When slip by [1-10] on (112) in NbP (I41md) (between atomic planes 1.82 Å apart) is calculated with DFT (r2SCAN), the magnitude of the slip displacement vector is 4.724 Å.